Computed values

PdNiCu3 [C2/c] | HSE06 hybrid DFT | calculated band gap: 0.00 eV
Bi3SbSTe5 [R3m] | r²SCAN+D4 | calculated band gap: 0.64 eV
Co2Fe5Pd [Imm2] | HSE06 hybrid DFT | calculated band gap: 0.00 eV
PdV2Te6 [C2/m] | optPBE-vdW | calculated band gap: 0.00 eV
LiSc2OsO6 [P21/c], +1.5% biaxial strain in the (001) plane | r²SCAN-L | calculated band gap: 0.49 eV
CoNiGeSi [Pm], -1% biaxial strain in the (001) plane | r2SCAN meta-GGA | calculated band gap: 0.00 eV
TiV5W2 [I4/mmm] | WC | calculated band gap: 0.00 eV
MgYCu2 [Fm-3m] | HISS | calculated band gap: 0.00 eV
CuGe2As3 [Imm2] | mBEEF | calculated band gap: 0.00 eV
thiourea (CH4N2S) phase VI, under an applied pressure of 6 GPa | HISS | calculated band gap: 4.36 eV
Nb3Ga2 [P4/mbm] | r²SCAN+SOC | calculated band gap: 0.00 eV
Bi3S3O2 [I4/mmm], at 3 GPa | HSE06+D3 | calculated band gap: 0.59 eV
C34H26 [P-1], under an applied pressure of 0.5 GPa | DD-RSH-CAM | calculated band gap: 3.07 eV
ReFeGe [P6_3/mmc] | PBEsol+DMFT | calculated band gap: 0.00 eV
SrMg5 [P6/mmm] | HSE12s | calculated band gap: 0.00 eV
Na3LiGa4C4 [P-6m2] | HSE03 | calculated band gap: 0.51 eV
copper germanium telluride (Cu2GeTe3) [Imm2] | r2SCAN meta-GGA | calculated band gap: 0.00 eV
SrCaMg2Ag4 [Pmm2], ε_biax = +2.4% in the (010) plane | AM05 | calculated band gap: 0.00 eV
AgAl3In2Se8 [P-4] | GW (G₀W₀@HSE06) | calculated band gap: 2.09 eV
Ag2CdSnSSe3 [Amm2] | DFT (PBEsol) | calculated band gap: 0.00 eV
CrIn2Se2S2 [Imma], non-spin-polarized | vdW-DF2 | calculated band gap: 0.00 eV
Li9BiSb2 [Immm], ε_biax = -1.5% in the (001) plane | DFT (PBEsol) | calculated band gap: 0.51 eV
L12 TiCo3 [Pm-3m] | DFT (PBEsol) | calculated band gap: 0.00 eV
Au4Ga4Se7Te [P3m1], on the lattice of In4Ga4Se7Te | HSE06+D3(BJ) | calculated band gap: 0.00 eV